wurtzite AlN in P63mc, Ge on Al's site next to Si on Al's site, charge -1, spin 1/2, about Cs symmetry, nucleus: Al with 4 N at 1.87 to 1.92 Å, 2.86 Å from the atom with the most spin, mean of 2 alike by DD-PBE0 on HSE06 geometries (remark: this charge is never the stable one; the isotropic part lacks core polarization) → isotropic component of the aluminum-27 hyperfine interaction -6.26 MHz, ²⁷Al anisotropic hyperfine constant b (A∥ = a + 2b) 3.18 MHz